Computed values

1. Rb2Zn3(P2O7)2 (P2_1): r2SCAN meta-GGA 2p-projected electron count per O site in the occupied bands 5.1, band center ε_2p − E_VBM of occupied O states -2.81 eV
2. AuBi2 (Pa-3): r2SCAN+rVV10 5d-projected electron count per Au site in the occupied bands 9.6, centroid of the occupied Au 5d PDOS (EF = 0) -5.07 eV, 6s-projected electron count per Bi site in the occupied bands 1.9, centroid of the occupied Bi 6s PDOS (EF = 0) -10.95 eV, 6p-projected electron count per Bi site in the occupied bands 3.2, centroid of the occupied Bi 6p PDOS (EF = 0) -2.91 eV
3. EuCuTeF (P4/nmm): r2SCAN meta-GGA 5s-projected electron count per Te site in the occupied bands 1.7, band center ε_5s − E_VBM of occupied Te states -12.64 eV, 5p-projected electron count per Te site in the occupied bands 4.7, band center ε_5p − E_VBM of occupied Te states -4.19 eV, 2p-projected electron count per F site in the occupied bands 5.5, band center ε_2p − E_VBM of occupied F states -7.40 eV
4. gold bismuth antimonide AuBiSb (C2): r2SCAN+rVV10 5s-projected electron count per Sb site in the occupied bands 1.8, centroid of the occupied Sb 5s PDOS (EF = 0) -9.43 eV, 5p-projected electron count per Sb site in the occupied bands 3.3, centroid of the occupied Sb 5p PDOS (EF = 0) -3.33 eV
5. copper plutonium chloride Cu2PuCl8 (P-1): r2SCAN+U+rVV10 3d-projected electron count per Cu site in the occupied bands 9.3, band center ε_3d − E_VBM of occupied Cu states -3.40 eV, 6d-projected electron count per Pu site in the occupied bands 2.2, 5f-projected electron count per Pu site in the occupied bands 4.9, band center ε_5f − E_VBM of occupied Pu states -1.24 eV, 3p-projected electron count per Cl site in the occupied bands 5.4
6. Sc3Ni2RhSn3 (P-62m): r2SCAN meta-GGA 3d-projected electron count per Sc site in the occupied bands 1.9, centroid of the occupied Sc 3d PDOS (EF = 0) -2.05 eV, 3d-projected electron count per Ni site in the occupied bands 8.9, centroid of the occupied Ni 3d PDOS (EF = 0) -1.86 eV, 4d-projected electron count per Rh site in the occupied bands 8.5, centroid of the occupied Rh 4d PDOS (EF = 0) -2.82 eV
7. TlAcI (R-3m): r2SCAN+rVV10 5p-projected electron count per I site in the occupied bands 5.2, band center ε_5p − E_VBM of occupied I states -4.10 eV
8. BaAl2Si2O8 (barium aluminosilicate) (C2/c): r2SCAN meta-GGA 5p-projected electron count per Ba site in the occupied bands 5.9, band center ε_5p − E_VBM of occupied Ba states -10.17 eV, 3p-projected electron count per Al site in the occupied bands 0.7, band center ε_3p − E_VBM of occupied Al states -3.32 eV, 3p-projected electron count per Si site in the occupied bands 0.9, band center ε_3p − E_VBM of occupied Si states -3.77 eV
9. K3PO4·7H2O (P2_1): r2SCAN meta-GGA 3p-projected electron count per K site in the occupied bands 6.0, band center ε_3p − E_VBM of occupied K states -11.37 eV, 1s-projected electron count per H site in the occupied bands 0.4, band center ε_1s − E_VBM of occupied H states -6.74 eV, 3p-projected electron count per P site in the occupied bands 1.1, band center ε_3p − E_VBM of occupied P states -4.15 eV
10. C2H6KO10P2V2 (P-1): r2SCAN+U+rVV10 3p-projected electron count per K site in the occupied bands 6.0, band center ε_3p − E_VBM of occupied K states -12.35 eV, 3d-projected electron count per V site in the occupied bands 2.9, band center ε_3d − E_VBM of occupied V states -3.90 eV, 1s-projected electron count per H site in the occupied bands 0.6, band center ε_1s − E_VBM of occupied H states -6.37 eV
11. Sc4Ru3Ga (R-3m): r2SCAN meta-GGA 3d-projected electron count per Sc site in the occupied bands 1.8, centroid of the occupied Sc 3d PDOS (EF = 0) -2.02 eV, 4d-projected electron count per Ru site in the occupied bands 7.5, centroid of the occupied Ru 4d PDOS (EF = 0) -2.02 eV, 4s-projected electron count per Ga site in the occupied bands 1.2, centroid of the occupied Ga 4s PDOS (EF = 0) -6.86 eV
12. RbSbP2S6 (P21): r2SCAN+rVV10 3p-projected electron count per S site in the occupied bands 4.6, band center ε_3p − E_VBM of occupied S states -2.14 eV